{"compound": "Ba2Ca4TiO8", "space_group": "I4/mmm", "method": "HSE", "calculated band gap [eV]": 4.22}
{"compound": "tetragonal TiCoNi₂Al₄", "space_group": "#123", "method": "HSE", "calculated band gap [eV]": 0.00}
{"compound": "rhombohedral CoNiGe₂Si₂", "space_group": "#160", "method": "DFT-LDA", "density of states within about 0.2 eV of the Fermi level [states/eV per atom]": 0.232}
{"compound": "tetragonal Pt₃Ni₄Cu", "space_group": "#139", "system": "pressure: 15 GPa", "method": "rVV10", "remark": "doubtful", "magnetic moment [μB per atom]": 0.37}
{"compound": "2H-niobium disulfide", "system": "-1% [112̄0] uniaxial strain", "method": "rev-vdW-DF2", "density of states within about 0.2 eV of the Fermi level [states/eV per atom]": 0.889, "energy relative to the unstrained cell [meV/atom]": 1.028, "uniaxial stress, positive in tension [GPa]": -1.660}
{"compound": "cubic Cs₂KYBr₆", "space_group": "#225", "system": "+3.6% (001) biaxial strain", "method": "r²SCAN", "remark": "doubtful: the result may have an error that comes from the set-up or the analysis", "electron effective mass [electron masses]": 0.87}
{"compound": "tetragonal Cs₂PtF₅", "space_group": "#123", "method": "r²SCAN", "volume [Å³ per atom]": 22.2}
{"compound": "tetragonal Ta₅Mn₄Co", "space_group": "#123", "method": "PET-OMat-S (machine-learned potential)", "formation energy [eV per atom]": -0.25}
{"compound": "tetragonal Fe₄CoGa₅", "space_group": "#123", "system": "-2% (001) biaxial strain", "method": "GGA-PBEsol", "magnetic moment [μB per atom]": 0.23}
{"compound": "monoclinic TaPd₇", "space_group": "#12", "method": "r²SCAN", "formation energy [eV per atom]": -0.32}
{"compound": "orthorhombic MgScPt₄Si₂", "space_group": "#38", "method": "PET-OMAD-S (machine-learned potential)", "lowest optical phonon at the zone centre (negative if imaginary) [cm⁻¹]": 69.37}
{"compound": "CdHgS2", "space_group": "R3m", "system": "+1.5% biaxial strain in the (10-10) plane", "method": "mBEEF", "energy relative to the unstrained cell [meV/atom]": 2.517, "mean in-plane stress, positive in tension [GPa]": 1.225}